diamond cubic Si (Fd-3m), Ag on Si's site, charge -1, spin 1, about C3v symmetry, nucleus: Si with 4 Si at 2.36 Å, 7.69 Å from the atom with the most spin, mean of 6 alike
functional: r²SCAN on HSE06 geometries
remark: the ground state is unsure; the isotropic part lacks core polarization
isotropic ²⁹Si hyperfine coupling a: -5.53 MHz
axial ²⁹Si hyperfine coupling b (A∥ = a + 2b): -1.01 MHz